Simulation summary

- Na2CuAs (Cmcm, orthorhombic), -1% [001] uniaxial strain: r2SCAN meta-GGA energy relative to the unstrained structure 0.344 meV/atom, axial stress under uniaxial loading (tensile positive) -0.539 GPa
- Sc2ZnSnO6 (R3, rhombohedral), -1% [0001] uniaxial strain: rigid-ion Morse (force field) energy relative to the unstrained structure 0.761 meV/atom, axial stress under uniaxial loading (tensile positive) -2.123 GPa
- TiNiSi4 (P4/mmm), -1.6% biaxial strain in the (100) plane: SevenNet-0 (machine-learned potential) energy relative to the unstrained structure 3.932 meV/atom, average in-plane stress (σxx + σyy)/2 (tensile > 0) -2.676 GPa
- Mn2FeGa (F-43m, cubic), (001) plane strained biaxially by -1%: HSE06 hybrid DFT (remark: doubtful) energy relative to the unstrained structure 0.944 meV/atom, average in-plane stress (σxx + σyy)/2 (tensile > 0) -0.646 GPa
- Ba2Sn3O8 (C2/m, monoclinic), +1.5% biaxial strain parallel to (001), zero out-of-plane strain: r2SCAN meta-GGA energy relative to the unstrained structure 4.869 meV/atom, average in-plane stress (σxx + σyy)/2 (tensile > 0) 3.101 GPa
- chalcopyrite ZnGeAs2, (001) plane strained biaxially by +3.6%: GGA-PBEsol energy relative to the unstrained structure 17.36 meV/atom, average in-plane stress (σxx + σyy)/2 (tensile > 0) 3.299 GPa
- BSi2As (I-42d, tetragonal), +1% biaxial strain parallel to (100), zero out-of-plane strain: GGA-PBEsol energy relative to the unstrained structure 2.579 meV/atom, average in-plane stress (σxx + σyy)/2 (tensile > 0) 2.517 GPa
- InAlSTe (Pm, monoclinic), (001) plane strained biaxially by +0.5%: GGA-PBEsol energy relative to the unstrained structure 0.172 meV/atom, average in-plane stress (σxx + σyy)/2 (tensile > 0) 0.219 GPa
- LaGeN2F (Cmcm, orthorhombic), -1.6% [100] uniaxial strain: GGA-PBEsol energy relative to the unstrained structure 1.436 meV/atom, axial stress under uniaxial loading (tensile positive) -1.889 GPa
- MgBiO3 (R-3, rhombohedral), (10-10) plane strained biaxially by -2%: BEEF-vdW energy relative to the unstrained structure 8.061 meV/atom, average in-plane stress (σxx + σyy)/2 (tensile > 0) -4.389 GPa
- SrCa2As2 (P-3m1, trigonal), (0001) plane strained biaxially by +2.4%: r2SCAN meta-GGA energy relative to the unstrained structure 7.828 meV/atom, average in-plane stress (σxx + σyy)/2 (tensile > 0) 1.642 GPa
- cinnabar CdTe, (10-10) plane strained biaxially by -1.2%: PET-MAD-S 1.6 (machine-learned potential) energy relative to the unstrained structure 1.943 meV/atom, average in-plane stress (σxx + σyy)/2 (tensile > 0) -0.843 GPa
- SrMgAgSn2 (I-4m2), -3% uniaxial strain along [001]: HSE03 (remark: doubtful) energy relative to the unstrained structure 6.540 meV/atom
- RbKAu2SeS (Amm2, orthorhombic), (001) plane strained biaxially by +1%: PET-MAD-S 1.6 (machine-learned potential) energy relative to the unstrained structure 0.532 meV/atom, average in-plane stress (σxx + σyy)/2 (tensile > 0) 0.274 GPa
- zinc-blende BP (F-43m), +3% shear strain between [110] and [001]: PBEsol+D3(BJ) energy relative to the unstrained structure 6.170 meV/atom, shear stress σs 5.827 GPa
- hcp Al (P63/mmc), -1.6% uniaxial strain along [0001]: EAM (force field) energy relative to the unstrained structure 0.591 meV/atom, axial stress under uniaxial loading (tensile positive) -0.679 GPa
- L12 PtNi3, +2% biaxial strain parallel to (110), zero out-of-plane strain: MEAM (force field) energy relative to the unstrained structure 13.40 meV/atom, average in-plane stress (σxx + σyy)/2 (tensile > 0) 8.509 GPa
- SnGeSi4 (I-4m2, tetragonal), (001) plane strained biaxially by -2.25%: MS2 energy relative to the unstrained structure 12.23 meV/atom, average in-plane stress (σxx + σyy)/2 (tensile > 0) -3.874 GPa
- Sr3Ti2ZrO9 (P-3m1, trigonal), (0001) plane strained biaxially by +1.2%: rigid-ion Morse (force field) energy relative to the unstrained structure 3.809 meV/atom, average in-plane stress (σxx + σyy)/2 (tensile > 0) 3.906 GPa
- K2S2O5 (P21/m), -2.25% biaxial strain in the (001) plane: PET-MAD-S 1.6+D3(BJ) (machine-learned potential) energy relative to the unstrained structure 3.656 meV/atom, average in-plane stress (σxx + σyy)/2 (tensile > 0) -1.494 GPa
- alpha′-Ag3In, [110]–[001] shear strain: +5.4%: PET-MAD-S 1.6 (machine-learned potential) energy relative to the unstrained structure 5.149 meV/atom, shear stress σs 1.673 GPa
- In3AlS6 (Cm, monoclinic), [100]–[010] shear strain: +2.4%: CHGNet 0.3.0+D3(BJ) (machine-learned potential) (remark: doubtful: the cells may differ in a second way, such as a distortion that only some of them made, so their differences needn't come from the stated change) energy relative to the unstrained structure -0.025 meV/atom, shear stress σs 0.154 GPa
- Ag3PO4 (P-3m1), +1% uniaxial strain along [11-20], other dimensions held: r2SCAN meta-GGA energy relative to the unstrained structure 0.602 meV/atom, axial stress under uniaxial loading (tensile positive) 1.385 GPa
- HfRuI6 (P-31m, trigonal), (0001) plane strained biaxially by -0.75%: DFT-LDA energy relative to the unstrained structure 0.345 meV/atom, average in-plane stress (σxx + σyy)/2 (tensile > 0) -0.239 GPa
- Nb2GaC MAX phase, (11-20) plane strained biaxially by +2.4%: PET-MAD-S 1.6 (machine-learned potential) energy relative to the unstrained structure 16.05 meV/atom, average in-plane stress (σxx + σyy)/2 (tensile > 0) 7.390 GPa
- BeCu2SnTe4 (I-4), -2.4% uniaxial strain along [100]: GGA-PBEsol energy relative to the unstrained structure 2.153 meV/atom, axial stress under uniaxial loading (tensile positive) -1.062 GPa
- TiSiO4 (F-43m, cubic), (001) plane strained biaxially by +3%: rigid-ion Morse (force field) energy relative to the unstrained structure 9.486 meV/atom, average in-plane stress (σxx + σyy)/2 (tensile > 0) 2.517 GPa
- Ta2PtPd (Cmmm, orthorhombic), (001) plane strained biaxially by +0.5%: PET-OMat-S (machine-learned potential) energy relative to the unstrained structure 1.300 meV/atom, average in-plane stress (σxx + σyy)/2 (tensile > 0) 2.487 GPa
- Zn2STe (P3m1, trigonal), (11-20) plane strained biaxially by -1.2%: GGA-PBEsol energy relative to the unstrained structure 2.339 meV/atom, average in-plane stress (σxx + σyy)/2 (tensile > 0) -1.329 GPa
- Sc2FeRuIn2 (Amm2, orthorhombic), under uniaxial strain of +3.6% in the [100] direction, other dimensions fixed: r2SCAN meta-GGA energy relative to the unstrained structure 14.93 meV/atom, axial stress under uniaxial loading (tensile positive) 7.210 GPa
- MgGeP2 (I-42d, tetragonal), +2.4% [001] uniaxial strain: r2SCAN meta-GGA energy relative to the unstrained structure 1.851 meV/atom, axial stress under uniaxial loading (tensile positive) 1.163 GPa
- CoPdNi2 (R3m, rhombohedral), (0001) plane strained biaxially by +1.2%: EAM (force field) energy relative to the unstrained structure 3.029 meV/atom, average in-plane stress (σxx + σyy)/2 (tensile > 0) 3.199 GPa